First-principles data

crystal & symmetry & case & theory & remark & result \\
\hline
trigonal Y$_{3}$NiSn$_{5}$ & P31m & substitutional Bi on the Sn site (9-fold site), 1 in 15 & r²SCAN & - & unit-cell parameter a 7.819 Å; length of lattice vector c 4.202 Å; average distance from the dopant site to its 9 nearest neighbors 3.236 Å; relative variation of the volume per atom 1.187 % \\
orthorhombic TaNiSi (100) surface & Pnma & 9.2 Å film & r²SCAN & - & vacuum work function 4.89 eV \\
Na2PbMnBr6 & R3 & neutral Pb-on-Br antisite (site 2 of 2), 30-atom cell, from the pure elements & HSE06 & doubtful: it includes the strain energy of another functional's geometry & E$_{form}$ 4.32 eV \\
rhombohedral Au$_{5}$Sn & R32 & substitutional Ta on the Au site (next to 10 Au and 2 Sn), 1 in 20 & optB86b-vdW & doubtful: it includes the strain energy of another functional's geometry & substitutional energy 0.48 eV \\
rhombohedral Sr$_{3}$BiO$_{6}$ & R$\bar{3}$ & substitutional Sb on the Bi site, 1 in 4 & vdW-DF-C09 & doubtful: it includes the strain energy of another functional's geometry & substitutional energy -2.39 eV \\
tetragonal Ti$_{4}$MnCo$_{5}$ (110) surface & P4/mmm & 4.2 Å film & SevenNet-0 (machine-learned potential) & - & γ$_{surf}$ 1.54 J/m^2 \\
BaSr2Cu & R3m & Ca substituting for Sr (site 2 of 2), 1 in 14 & LDA & doubtful: it includes the strain energy of another functional's geometry & substitutional energy -0.02 eV \\
tetragonal YBiSb$_{4}$O$_{8}$BrCl & I4mm & - & LDA & - & m$_{e}$* 0.24 mₑ \\
tetragonal CuSO$_{4}$ (101) surface & P$\bar{4}$2c & 11.8 Å film & HSEsol & - & net magnetic moment μ 0.17 μB per atom \\
monoclinic MgLaCu$_{2}$Si$_{2}$ & C2/m & substitutional Au on the Cu site, 1 in 8 & HSE06 & - & density of states within about 0.4 eV of the Fermi energy 0.297 states/eV per atom \\
orthorhombic YbPd$_{2}$Si & Pnma & - & r²SCAN & doubtful & density of states within about 0.4 eV of the Fermi energy 3.706 states/eV per atom \\
rhombohedral Y$_{2}$CuSe & R$\bar{3}$m & substitutional Zr on the Y site, 1 in 14 & SOGGA & - & density of states within about 0.4 eV of the Fermi energy 0.696 states/eV per atom \\